r2SCAN+D3(BJ) predicts that tetragonal InBN2 (P-4m2, No. 115) (remark: doubtful: it includes the strain energy of another functional's geometry) has an E_mix (ref. BN and InN, both F-43m) of 633.9 meV atom⁻¹.